formula, case, method, remark, result
an O vacancy near the interface of SiO2 on Si(001) (model 3), "5.6 Å into the amorphous SiO2 from interface 1, at a site bonded to 2 Si", r²SCAN, one site in one model; one charge is only metastable; the same calculation in HSE06 missed its lab check, (+2/0) charge transition level above the Si VBM -1.09 eV
vacant O site near the interface of the HfO2/SiO2 stack on the (001) face of Si, "2.1 Å into the amorphous SiO2 from interface 2, the first interface of SiO2 with HfO2, at a site bonded to 2 Si", HSE06, one site in one model; one charge is only metastable; includes a wider rearrangement of the stack; not converged with the cell's size; this method missed its lab check, "(+1/0) charge transition level above the Si VBM -0.54 eV; trap depth below the Si conduction band, +1/0 transition 1.67 eV; +1/0 trap level above the valence band edge of amorphous SiO2 3.11 eV; E_CBM(a-SiO2) − ε(+1/0) 4.36 eV; +1/0 trap level above the valence band edge of amorphous HfO2 2.65 eV; E_CBM(a-HfO2) − ε(+1/0) 2.90 eV"
N vacancy with added 2 F near the interface of Si3N4 on Si(001), 0.1 Å into the Si from interface 1, HSE06, one site in one model; this method missed its lab check, (+1/0) charge transition level above the Si VBM 0.74 eV